DFT results

Within RPBE on r2SCAN geometries, dissolved Li in TaSi2 (space group P6222) (rich limits set by the pure elements or spontaneous vacancies, ignoring other compounds) (remark: not checked against measurements) is found to have an activation energy for interstitial diffusion at equilibrium under Ta-rich conditions, referenced to the most stable site of 3.81 eV and an activation energy for interstitial diffusion at equilibrium under Si-rich conditions, referenced to the most stable site of 3.21 eV.
Within RPBE on r2SCAN geometries, Ni dissolved in pentatitanium trisilicide (space group P6<sub>3</sub>/mcm) (rich limits from the elemental reference phases or the onset of spontaneous vacancy formation, neglecting secondary compound phases) (remark: not checked against measurements; a lower electronic state may exist) is found to have an activation energy for interstitial diffusion at equilibrium under Ti-rich conditions, referenced to the most stable site of 1.18 eV and an activation energy for interstitial diffusion at equilibrium under Si-rich conditions, referenced to the most stable site of 1.06 eV.
Within r2SCAN, Ru dissolved in tungsten disilicide (space group I4/mmm) (rich limits from the elemental reference phases or the onset of spontaneous vacancy formation, neglecting secondary compound phases) (remark: not checked against measurements; may not be converged with the cell's size; this route is in doubt) is found to have an activation energy for interstitial diffusion at equilibrium under W-rich conditions, referenced to the most stable site of 7.89 eV and an activation energy for interstitial diffusion at equilibrium under Si-rich conditions, referenced to the most stable site of 8.82 eV.
Within PBEsol on r2SCAN geometries, Ge dissolved in dititanium nitride (space group P4<sub>2</sub>/mnm) (rich limits from the elemental reference phases or the onset of spontaneous vacancy formation, neglecting secondary compound phases) (remark: not checked against measurements; a lower, disordered structure isn't counted; this route is in doubt) is found to have an activation energy for interstitial diffusion at equilibrium under Ti-rich conditions, referenced to the most stable site of 1.84 eV and an activation energy for interstitial diffusion at equilibrium under N-rich conditions, referenced to the most stable site of 2.25 eV.
Within PBEsol on r2SCAN geometries, Ta dissolved in zirconium nitride (space group Fm-3m) (rich limits from the elemental reference phases or the onset of spontaneous vacancy formation, neglecting secondary compound phases) (remark: not checked against measurements) is found to have an activation energy for interstitial diffusion at equilibrium under Zr-rich conditions, referenced to the most stable site of 10.69 eV and an activation energy for interstitial diffusion at equilibrium under N-rich conditions, referenced to the most stable site of 13.66 eV.